First-principles data

v2-sregTM predicts that orthorhombic Ga3Ge4Zn (Imm2, No. 44) has a density of states N(E) averaged over approximately EF ± 0.2 eV of 0.390 states/eV per atom.
DFT-r2SCAN predicts that tetragonal Ge2Ti2VZr (P-4m2, No. 115) has a density of states N(E) averaged over approximately EF ± 0.2 eV of 0.859 states/eV per atom.
HSE12s gives triclinic CuNb2OS5 (P1, No. 1) (+4.5% uniaxial strain along [010], other dimensions held) a density of states N(E) averaged over approximately EF ± 0.2 eV of 0.209 states/eV per atom, an elastic strain energy of 10.88 meV atom⁻¹ and a uniaxial stress (tension positive) of 3.554 GPa.
DFT (LDA) predicts that tetragonal CuRu (I41/amd, No. 141) has a density of states N(E) averaged over approximately EF ± 0.2 eV of 1.015 states/eV per atom and an average band velocity magnitude at EF of 3.220 10⁵ m/s.
DFT-PBEsol predicts that tetragonal SnTi2V (P4/mmm, No. 123) has a density of states N(E) averaged over approximately EF ± 0.2 eV of 0.807 states/eV per atom, an average band velocity magnitude at EF of 2.972 10⁵ m/s, a modulus of rigidity (Hill average) of 60.51 GPa, a polycrystalline Young's modulus (Hill) of 157.9 GPa, an elastic constant C11 of 193.7 GPa and an elastic constant C12 of 112.3 GPa.
SOGGA gives Hf2InN (R-3m) a density of states N(E) averaged over approximately EF ± 0.2 eV of 0.355 states/eV per atom and an average band velocity magnitude at EF of 4.760 10⁵ m/s.
optB88-vdW predicts that monoclinic PbSiSnSr2 (Pm, No. 6) (-2.4% biaxial strain in the (010) plane) has a density of states N(E) averaged over approximately EF ± 0.2 eV of 0.370 states/eV per atom, an elastic strain energy of 9.167 meV atom⁻¹ and a mean biaxial stress (tension positive) of -2.126 GPa.
r²SCAN+rVV10+SOC gives tetragonal B2La2NiPdRh4 (I4/mmm, No. 139) (+3% uniaxial strain along [001], other dimensions held) a density of states N(E) averaged over approximately EF ± 0.2 eV of 0.200 states/eV per atom, an elastic strain energy of 11.07 meV atom⁻¹ and a uniaxial stress (tension positive) of 7.506 GPa.
DFT-HSE06 predicts that tetragonal Ag2PSe4 (I-42m, No. 121) has a density of states N(E) averaged over approximately EF ± 0.2 eV of 0.508 states/eV per atom.
DFT-r2SCAN gives tetragonal AuCu3Li4 (P4/mmm, No. 123) a density of states N(E) averaged over approximately EF ± 0.2 eV of 0.272 states/eV per atom.
HSE03+SOC predicts that tetragonal Au2BaMg2 (I4/mmm, No. 139) has a density of states N(E) averaged over approximately EF ± 0.2 eV of 0.422 states/eV per atom.
OFR2 gives monoclinic Al2BaNi2 (C2/m, No. 12) a density of states N(E) averaged over approximately EF ± 0.2 eV of 0.645 states/eV per atom.
r²SCAN-L predicts that hexagonal NRe3 (P-6m2, No. 187) has a density of states N(E) averaged over approximately EF ± 0.2 eV of 0.449 states/eV per atom and an average band velocity magnitude at EF of 5.964 10⁵ m/s.
DFT (LDA) gives hexagonal TaZr5 (P-62m, No. 189) a density of states N(E) averaged over approximately EF ± 0.2 eV of 1.344 states/eV per atom.
DFT-PBEsol predicts that cubic Ca2CdSi (Fm-3m, No. 225) has a density of states N(E) averaged over approximately EF ± 0.2 eV of 0.323 states/eV per atom, an average band velocity magnitude at EF of 4.602 10⁵ m/s, a modulus of rigidity (Hill average) of 29.18 GPa, a polycrystalline Young's modulus (Hill) of 71.81 GPa, an elastic constant C11 of 70.42 GPa and an elastic constant C12 of 31.38 GPa.
DFT-HSE06 predicts that trigonal AgCu3In2 (P3m1, No. 156) has a density of states N(E) averaged over approximately EF ± 0.2 eV of 0.238 states/eV per atom.